First-principles data

clean Rh(111), surface Rh atom (bonded to H and 9 Rh; level with the adsorbate-free surface's top heavy atom; one of 2 alike) beside reacted SiHCl3 (split into Cl2Si (on Rh), H (on Rh) and Cl (on Rh)), 1.01 nm⁻² coverage
functional: r²SCAN ΔSCF on r²SCAN+rVV10 geometries
remark: its lab check passed, but had no case like this; other products may be lower
Rh 3d5/2 binding energy (referenced to the Fermi level, calibrated to one measured line): 306.72 eV
Rh 3d5/2 BE shift from the substrate signal: -0.50 eV
Rh 3d5/2 initial-state shift vs. the substrate line: -0.55 eV
final-state (screening) contribution to the Rh 3d5/2 binding energy shift from the substrate line: 0.05 eV